{"formula": "silanol-terminated SiO2 (α-cristobalite, (101) face) with 4.9 single ≡Si–OH sites per nm²", "case": "O atom (in C4H10GaO3; bonded to 2 O) of the adsorbed product of the step O-GaEt2* + O3 → O-GaEt(OOOEt)* (earlier: GaEt3 binds at O-H and loses Et as C2H6), surface coverage 0.61 nm⁻²", "xc": "r2SCAN ΔSCF on r2SCAN+rVV10 geometries", "remark": "its lab check passed, but had no case like this; the product may have lower forms", "O 1s core-level shift excluding final-state screening, relative to the same line of the substrate [eV]": 2.41}
{"formula": "InGaZnO4", "sg": "P2/m", "case": "Li on Zn's site next to Li on Zn's site, with its cations ordered, net spin 1 μB at charge -1 and 0 μB at charge -2", "xc": "HISS", "remark": "the pair isn't bound at some charges; such values missed their lab check", "vertical emission energy for radiative electron capture at charge state -1 [eV]": 0.44, "Franck-Condon photoionization energy for electron release from charge -2 [eV]": 3.86, "classical (Franck-Condon) emission energy for radiative hole capture at charge -2 [eV]": 0.18, "vertical photoionization energy for hole emission from charge state -1 [eV]": 3.61}